DFT results

Task: estimate the DFT (PBEsol) result for monoclinic Dy$_{3}$Sc$_{2}$S$_{6}$ [C2/m] (wavelength: 555, thickness: 200).
Answer: least plasma energy over polarisations 3.93 eV, ratio of the second-greatest to the greatest of the three principal plasma energies 0.89, width of the clear window above the lowest plasmon 0.00 eV, reflectance at 555 nm 8 %, plasmonic quality −ε1/ε2 at 555 nm 0.00 and lightness L* 39

Q: What does DFT (PBEsol) give for rhombohedral TaVC$_{2}$ [R$\bar{3}$m] (wavelength: 633, thickness: 10)?
A: The least plasma energy over polarisations is 4.98 eV, the ratio of the second-greatest to the greatest of the three principal plasma energies is 1, the reflectance at 633 nm is 48 %, the plasmonic quality −ε1/ε2 at 633 nm is 0.00, the lightness L* is 74 and the redness a* is 0.00.

Task: estimate the r2SCAN+rVV10 result for rhombohedral PtGaO$_{2}$ [R$\bar{3}$m].
Answer: least plasma energy over polarisations 0.49 eV, share of sunlight that a flat surface absorbs 54 %, plasmonic quality −ε1/ε2 at 633 nm 0.00 and reflectance at 633 nm 36 %

Q: What does DFT (PBEsol) give for tetragonal Sr$_{9}$In$_{5}$ [P4/mmm] (wavelength: 555, thickness: 10)?
A: The least plasma energy over polarisations is 2.82 eV, the ratio of the second-greatest to the greatest of the three principal plasma energies is 1, the reflectance at 555 nm is 54 %, the plasmonic quality −ε1/ε2 at 555 nm is 0.59, the lightness L* is 79 and the redness a* is 3.

Q: What does DFT (PBEsol) give for orthorhombic Ag$_{3}$O$_{2}$ [Immm] (wavelength: 633, thickness: 10)?
A: The least plasma energy over polarisations is 2.59 eV, the width of the clear window above the lowest plasmon is 0.00 eV, the reflectance at 633 nm is 32 %, the plasmonic quality −ε1/ε2 at 633 nm is 0.00, the lightness L* is 64 and the redness a* is 4.

Task: estimate the r2SCAN+rVV10 result for trigonal Hf$_{2}$In$_{3}$CCl$_{2}$ [P$\bar{3}$m1] (wavelength: 633, thickness: 10).
Answer: least plasma energy over polarisations 0.33 eV, ratio of the second-greatest to the greatest of the three principal plasma energies 1, reflectance at 633 nm 75 %, plasmonic quality −ε1/ε2 at 633 nm 1.44, lightness L* 89 and redness a* 0.00

Task: estimate the DFT (PBE) result for trigonal Na$_{2}$Li$_{3}$Cu$_{2}$Ge$_{2}$ [P$\bar{3}$m1] (wavelength: 633, thickness: 10).
Answer: least plasma energy over polarisations 0.22 eV, reflectance at 633 nm 39 %, plasmonic quality −ε1/ε2 at 633 nm 0.09, lightness L* 70, redness a* -6 and yellowness b* 1

Task: estimate the r2SCAN+rVV10 result for hexagonal Li$_{2}$BC [P6$_{3}$/mmc].
Answer: least plasma energy over polarisations 2.73 eV, share of sunlight that a flat surface absorbs 39 %, plasmonic quality −ε1/ε2 at 633 nm 5.37 and reflectance at 633 nm 66 %

Task: estimate the r2SCAN meta-GGA result for rhombohedral YZrSe$_{2}$ [R$\bar{3}$m].
Answer: least plasma energy over polarisations 3.58 eV, share of sunlight that a flat surface absorbs 28 %, plasmonic quality −ε1/ε2 at 633 nm 1.83, reflectance at 633 nm 77 %, transmittance of daylight through a film 10 nm thick 57 % and contrast of the reflectance between polarisations at 633 nm 2 points

Task: estimate the r2SCAN+rVV10 result for rhombohedral KBa(BH$_{4}$)$_{2}$ [R$\bar{3}$m].
Answer: least plasma energy over polarisations 2.00 eV, share of sunlight that a flat surface absorbs 61 %, plasmonic quality −ε1/ε2 at 633 nm 0.32, reflectance at 633 nm 41 %, transmittance of daylight through a film 10 nm thick 87 % and contrast of the reflectance between polarisations at 633 nm 47 points

Task: estimate the DFT (PBEsol) result for hexagonal Mg$_{2}$AuAl$_{3}$ [P6$_{3}$/mmc] (wavelength: 300, thickness: 10).
Answer: least plasma energy over polarisations 3.81 eV, ratio of the second-greatest to the greatest of the three principal plasma energies 1, reflectance at 300 nm 77 %, plasmonic quality −ε1/ε2 at 300 nm 1.99, lightness L* 90 and redness a* 1

Task: estimate the r2SCAN+rVV10 result for orthorhombic Lu$_{2}$OsCF$_{2}$ [Immm].
Answer: least plasma energy over polarisations 0.41 eV, share of sunlight that a flat surface absorbs 58 %, plasmonic quality −ε1/ε2 at 633 nm 0.00, reflectance at 633 nm 32 % and contrast of the reflectance between polarisations at 633 nm 25 points

Task: estimate the r2SCAN+rVV10 result for cubic Cu$_{2}$PdSn [F$\bar{4}$3m].
Answer: least plasma energy over polarisations 8.18 eV, share of sunlight that a flat surface absorbs 26 % and plasmonic quality −ε1/ε2 at 800 nm 7.37

Q: What does DFT (PBEsol) give for orthorhombic MgZnGa [Imm2] (wavelength: 300, thickness: 10)?
A: The least plasma energy over polarisations is 8.33 eV, the ratio of the second-greatest to the greatest of the three principal plasma energies is 0.95, the reflectance at 300 nm is 89 %, the plasmonic quality −ε1/ε2 at 300 nm is 4.70, the lightness L* is 95 and the redness a* is -1.

Q: What does r2SCAN+rVV10 give for CaTeBrF [P4/nmm]?
A: The least plasma energy over polarisations is 0.01 eV, the share of sunlight that a flat surface absorbs is 66 %, the plasmonic quality −ε1/ε2 at 1550 nm is 5.42, the reflectance at 1550 nm is 66 % and the contrast of the reflectance between polarisations at 1550 nm is 83 points.

Task: estimate the r2SCAN meta-GGA result for tetragonal MgAlSb [I4/mmm] (wavelength: 400, thickness: 10).
Answer: least plasma energy over polarisations 3.67 eV, energy of the lowest plasmon 14.90 eV and width of the hyperbolic range of photon energy 0.00 eV

Task: estimate the DFT (PBEsol) result for tetragonal SrMg$_{4}$Ga$_{3}$ [P4/mmm] (wavelength: 800, thickness: 10).
Answer: least plasma energy over polarisations 4.52 eV, ratio of the second-greatest to the greatest of the three principal plasma energies 1, reflectance at 800 nm 44 %, plasmonic quality −ε1/ε2 at 800 nm 0.00, lightness L* 83 and redness a* -2

Q: What does r2SCAN meta-GGA give for rhombohedral CaScS$_{2}$ [R$\bar{3}$m]?
A: The least plasma energy over polarisations is 3.53 eV, the share of sunlight that a flat surface absorbs is 56 %, the plasmonic quality −ε1/ε2 at 633 nm is 0.20, the reflectance at 633 nm is 28 %, the transmittance of daylight through a film 10 nm thick is 83 % and the contrast of the reflectance between polarisations at 633 nm is 5 points.

Q: What does r2SCAN meta-GGA give for half-Heusler MgCuSn?
A: The least plasma energy over polarisations is 7.10 eV, the share of sunlight that a flat surface absorbs is 32 %, the plasmonic quality −ε1/ε2 at 555 nm is 0.00, the reflectance at 555 nm is 19 %, the transmittance of daylight through a film 10 nm thick is 69 % and the contrast of the reflectance between polarisations at 555 nm is 0 points.

Q: What does r2SCAN+rVV10 give for LiSc4Se5 [R-3m]?
A: The least plasma energy over polarisations is 1.01 eV, the share of sunlight that a flat surface absorbs is 53 %, the plasmonic quality −ε1/ε2 at 633 nm is 0.00, the reflectance at 633 nm is 12 %, the transmittance of daylight through a film 200 nm thick is 11 % and the contrast of the reflectance between polarisations at 633 nm is 1 points.

Q: What does r2SCAN+rVV10 give for cubic SrSb$_{3}$ [Pm$\bar{3}$m] (wavelength: 513, thickness: 10)?
A: The least plasma energy over polarisations is 7.15 eV, the reflectance at 513 nm is 78 %, the plasmonic quality −ε1/ε2 at 513 nm is 1.59, the lightness L* is 91, the redness a* is 0.00 and the yellowness b* is 6.

Q: What does DFT (PBEsol) give for orthorhombic NaBaNiGa [Cmcm] (wavelength: 633, thickness: 10)?
A: The least plasma energy over polarisations is 1.85 eV, the ratio of the second-greatest to the greatest of the three principal plasma energies is 1, the reflectance at 633 nm is 54 %, the plasmonic quality −ε1/ε2 at 633 nm is 0.45, the lightness L* is 77 and the redness a* is -3.

Task: estimate the r2SCAN+rVV10 result for Hg3BClF3 [Cm].
Answer: least plasma energy over polarisations 0.12 eV, share of sunlight that a flat surface absorbs 57 %, plasmonic quality −ε1/ε2 at 633 nm 0.00 and reflectance at 633 nm 41 %

Task: estimate the r2SCAN meta-GGA result for cubic LiMgGe [F$\bar{4}$3m].
Answer: least plasma energy over polarisations 5.31 eV, share of sunlight that a flat surface absorbs 40 %, plasmonic quality −ε1/ε2 at 250 nm 0.36, reflectance at 250 nm 48 %, transmittance of daylight through a film 10 nm thick 84 % and contrast of the reflectance between polarisations at 250 nm 0 points